Crystal, Symmetry, Method, Result
La2PbSnO6, R-3, SevenNet-l3i5 (machine-learned potential), lowest Γ-point phonon frequency excluding acoustic modes (imaginary reported as negative) 69.41 cm^-1
B3P2As, Cm, DFT (LDA), enthalpy of formation -0.31 eV/atom